{"formula": "TaPt9Ga2", "sg": "P4/mmm", "case": "neutral N interstitial, 24-atom cell", "xc": "HSE06 hybrid DFT", "density of states within about 0.4 eV of the Fermi level [states/eV per atom]": 0.337}